Simulation summary

Sc2CuIn3 [P3m1, no. 156]
functional: HSE
remark: without LO-TO splitting
highest-frequency Γ mode without LO–TO splitting: 228 cm⁻¹